Au1 Bi1 (Fddd); HSE06 (remark: doubtful: it includes the strain energy of another functional's geometry); formation energy from the elements 0.02 eV atom⁻¹
Ge4 Mo2 Si4 Ta1 W1 (Imm2); LDA (remark: doubtful: it includes the strain energy of another functional's geometry); formation energy from the elements -0.31 eV atom⁻¹
As1 Bi3 Na4 Rb8 (Imm2); PBEsol; formation energy from the elements -0.36 eV atom⁻¹
Cl6 K1 Rb2 Rh1 (P-3m1); r2SCAN; formation energy from the elements -1.72 eV atom⁻¹
In4Al2B2Sb7As (Imm2); PBEsol; formation energy from the elements 0.20 eV atom⁻¹
Au3 Cu1 Pd2 Sn6 (P-3m1); r2SCAN; formation energy from the elements -0.25 eV atom⁻¹
HfTiZnN (Cmcm); PET-OMAD-S (machine-learned potential); formation energy from the elements -1.21 eV atom⁻¹
BaLa8Ir4 (C2/m); vdW-DF2 (remark: doubtful: it includes the strain energy of another functional's geometry); formation energy from the elements -0.60 eV atom⁻¹
CdTe (Pnma); PBEsol; formation energy from the elements -0.29 eV atom⁻¹ [experiment: CdTe (F-43m): formation enthalpy -24 kcal/mol (300 K)]
Au5 Co2 Fe2 Ni3 (Cm); AM05 (remark: doubtful: it includes the strain energy of another functional's geometry); formation energy from the elements 0.19 eV atom⁻¹
K4 Pb1 Se2 Sn1 Te2 (Pm); r2SCAN+D3(BJ) (remark: doubtful: it includes the strain energy of another functional's geometry); formation energy from the elements -0.98 eV atom⁻¹
Y3Rh2Sn (P4/mmm); PBEsol; formation energy from the elements -0.78 eV atom⁻¹
Al4 Cu2 Ni1 Pt1 (P4/mmm); PBEsol; formation energy from the elements -0.53 eV atom⁻¹
Ba1 Cu1 Se2 (P4/nmm); PBEsol; formation energy from the elements -1.15 eV atom⁻¹
Au7 Cd1 Ga2 In1 (C2); BEEF-vdW (remark: doubtful: it relaxed to a cell whose proportions differ from the given one's by over 8%); formation energy from the elements -0.11 eV atom⁻¹
Ge1 Se3 Sn1 (P21/c); r2SCAN+rVV10; formation energy from the elements -0.36 eV atom⁻¹